Calculated properties

According to vdW-DF2, a neutral Zn vacancy (V_{Zn}) (8-fold site) in Mg₅CuZn₄ in P4/mmm (40-atom cell, from the pure elements) (remark: doubtful: it includes the strain energy of another functional's geometry) has a defect formation energy of 0.1 eV.
At the hybrid DFT (HSE06) level, the (110) surface of RuCo₂Ni₂Al₅ in P4mm (6.2 Å film) shows a net moment of 0.2 μB per atom.
At the rVV10 level, a neutral Pt vacancy in PtSTe in C2/m (36-atom cell, from the pure elements) shows a defect formation energy of 2.2 eV.
According to r2SCAN+D3(BJ), RbNaIrF₆ in P312 has a theoretical widest gap near the Fermi level of 2.669 eV and a theoretical gap between filled and empty levels of 0.532 eV.
At the DFT-LDA level, B2 YRh in Pm-3m shows a density of states within about 0.4 eV of the Fermi level of 0.481 states/eV per atom.
According to MACE-MPA-0 (machine-learned potential), Pt incorporated on the Ni sublattice (Pt_{Ni}) in ZrNiSi in P4/nmm (1 in 8) has a substitution energy of -0.3 eV.
According to DFT-LDA, Bi₂SSeTe in P2₁/m has a theoretical band gap of 0.3 eV.
At the MS1 level, a neutral Al antisite on the P site (Al_{P}) in In₂Al₂PSb₃ in Pm (32-atom cell, from the pure elements) (remark: doubtful: it includes the strain energy of another functional's geometry) shows a defect formation energy of 1.7 eV.
At the DFT (PBEsol) level, the (110) surface of chalcopyrite silver thiogallate (4.0 Å film) shows an electron affinity of 3.8 eV.
According to r2SCAN+SOC, the (110) surface of LaCuIn2 in Cmcm (8.3 Å film) has a work function of 4.1 eV.
At the DFT (r2SCAN) level, Ti2RhN in R-3m shows a density of states within about 0.4 eV of the Fermi level of 0.663 states/eV per atom.
At the rVV10 level, a sheet of PtSSe in C2/m (4 layers) shows an ionization potential of 5.3 eV.
At the PET-OMat-S (machine-learned potential) level, the (10-11) surface of CaPt6B2 in P6/mmm (10.8 Å film) shows a surface energy of 1.5 J/m².
According to DFT (PBEsol), S incorporated on the Se sublattice (S_{Se}) in chalcopyrite copper aluminium diselenide (1 in 16) has a substitution energy of -0.4 eV.
At the DFT-LDA level, Zr₄GaCo in I422 shows a density of states within about 0.4 eV of the Fermi level of 1.250 states/eV per atom.
At the PET-OMat-S (machine-learned potential) level, the (11-20) surface of BaAgBi in P-6m2 (12.2 Å film) shows a surface energy of 0.5 J/m².
According to hybrid DFT (HSE06), the (010) surface of Y5TiN6 in C2/m (5.0 Å film) (remark: doubtful: it includes the strain energy of another functional's geometry) has a surface energy of 2.4 J/m².
At the r2SCAN+rVV10 level, La substituting for Y (site 2 of 2) in YHBrI in P-6m2 (1 in 8) (remark: doubtful: it includes the strain energy of another functional's geometry) shows a substitution energy of -0.2 eV.
According to r2SCAN+D3(BJ), BiSb₁₁Te₁₂ in C2/m (far pair) has an interaction energy of the pair (negative for attraction) of -0.003 eV.
According to DFT (PBEsol), Sc₂IrPt in P4/mmm has a mean Fermi velocity of 5.829 10⁵ m/s.
At the hybrid DFT (HSE06) level, the (010) surface of YIr₂B₂ in Fddd (6.9 Å film) shows a theoretical band gap of 0.0 eV.
At the hybrid DFT (HSE06) level, the (11-20) surface of Ti₂GeN in R-3m (7.5 Å film) shows a density of states within about 0.2 eV of the Fermi level of 0.442 states/eV per atom.
At the PET-OMAD-S (machine-learned potential) level, LiAl₅S₄Se₄ in P-42m shows a shear modulus (Hill average) of 24.33 GPa, a Young's modulus (Hill average) of 60.05 GPa, an elastic constant C11 of 68.55 GPa, an elastic constant C12 of 40.45 GPa, an elastic constant C13 of 21.76 GPa and an elastic constant C33 of 47.44 GPa.
According to OFR2, Na incorporated on the Ag sublattice (Na_{Ag}) in Ti₂Ag in I4/mmm (11.1% Na) has a density of states within about 0.4 eV of the Fermi level of 0.843 states/eV per atom.